Calculated properties

a (010)-oriented Cs2LiSb surface (Cmcm, No. 63) (13.1 Å film) was studied in HSE06, where its computed smallest direct gap equals 0.434 eV. a (010)-oriented La2S3 surface (C2/m, No. 12) (6.3 Å film) was studied in r2SCAN, where its computed smallest direct gap equals 2.730 eV. In the lab, bulk La2S3 (γ, Th3P4-defect structure, I-43d) shows an optical gap of 2.9 eV.